First-principles data

* sapphire (aluminum oxide), Ga–C complex (Ga_Al–C_Al), charge +3, spin 1, about C1 symmetry, nucleus: Al with 6 O at 1.82 to 1.99 Å, 1.88 Å from the atom with the most spin: DFT-HSE06 ²⁷Al quadrupolar coupling constant -2.55 MHz, η_EFG 0.51, N↑ − N↓ in the atom's Voronoi cell -0.009 electrons, s-projected spin magnetization within the atom's PAW sphere -0.003 electrons, p contribution to the site's PAW-sphere spin magnetisation -0.005 electrons, integrated d spin density inside the atomic PAW sphere -0.002 electrons
* w-aluminum nitride, Zr–Be complex (Zr_Al–Be_Al), charge +1, spin 1/2, about C1 symmetry, nucleus: Al with 4 N at 1.87 to 1.90 Å, 1.89 Å from the atom with the most spin, the lower in isotropic coupling's size of 2 such: PBEsol on HSE06 geometries ²⁷Al quadrupolar coupling constant 4.84 MHz, N↑ − N↓ in the atom's Voronoi cell 0.000 electrons